[ωB97M-V//ωB97X-D3(BJ)] gas-phase dissociative electron attachment e⁻ + PMe2(NEt2) → PMe2 + NEt2⁻ (remark: not checked against measurements): thermodynamic energy threshold E_thr at 0 K = 2.29 eV
[r²SCAN-D4//ωB97X-D3(BJ)] process e⁻ + SnCl3(OSiH3) → SnCl3 + SiH3O⁻ (dissociative attachment, gas phase) (remark: not checked against measurements): thermodynamic energy threshold E_thr at 0 K = 0.45 eV
[CCSD(T)//ωB97X-D3(BJ)] neutral loss of PH3 on electron ionization of gaseous LaCl3(PH3) (products: LaCl3⁺ + PH3 + 2 e⁻) (remark: not checked against measurements): thermodynamic energy threshold E_thr at 0 K = 10.86 eV
[CCSD(T)//ωB97X-D3(BJ)] gas-phase dissociative electron attachment e⁻ + SiH2(OMe) → SiH2 + OCH3⁻ (remark: not checked against measurements): thermodynamic energy threshold E_thr at 0 K = 2.18 eV
[B2GP-PLYP-D3(BJ)//ωB97X-D3(BJ)] gas-phase ion-pair dissociation e⁻ + SiH(NCO) → Si(NCO)⁺ + H⁻ + e⁻ (remark: not checked against measurements): thermodynamic energy threshold E_thr at 0 K = 9.38 eV
[ωB97M-V//ωB97X-D3(BJ)] the gas-phase dissociative ionization e⁻ + Zr(NEt2)2 → Zr(NEt2) + NEt2⁺ (rearranged) + 2 e⁻ (remark: not checked against measurements; a ground state's spin is unsure; spin-contaminated): thermodynamic energy threshold E_thr at 0 K = 8.88 eV
[PBE0-D3(BJ)//ωB97X-D3(BJ)] the gas-phase dissociative ionization e⁻ + Ir(OAc)3 → Ir(OAc)2⁺ + OAc + 2 e⁻ (remark: not checked against measurements): thermodynamic energy threshold E_thr at 0 K = 11.11 eV
[B2GP-PLYP-D3(BJ)//ωB97X-D3(BJ)] the gas-phase dissociative electron attachment e⁻ + H3PO4 → PO(OH)2⁻ + OH, parent molecule: phosphoric acid (remark: not checked against measurements): thermodynamic energy threshold E_thr at 0 K = 2.76 eV
[r²SCAN-D4//ωB97X-D3(BJ)] gas-phase dissociative electron attachment e⁻ + SbEt → Sb⁻ + C2H5 (remark: not checked against measurements): thermodynamic energy threshold E_thr at 0 K = 0.72 eV
[ωB97M-V//ωB97X-D3(BJ)] dissociative electron ionisation of an isolated MoCl3Br2 molecule giving neutral MoCl2Br2, Cl⁺ and 2 outgoing electrons (remark: not checked against measurements): thermodynamic energy threshold E_thr at 0 K = 14.67 eV
[r²SCAN-D4//ωB97X-D3(BJ)] gas-phase ion-pair dissociation e⁻ + HfOI → HfO⁺ + I⁻ + e⁻ (remark: not checked against measurements): thermodynamic energy threshold E_thr at 0 K = 7.87 eV
[ωB97M-V//ωB97X-D3(BJ)] gas-phase dissociative ionization e⁻ + Ru(CO)3(NMe3) → Ru(CO)2(NMe3) + CO⁺ + 2 e⁻ (remark: not checked against measurements): thermodynamic energy threshold E_thr at 0 K = 15.75 eV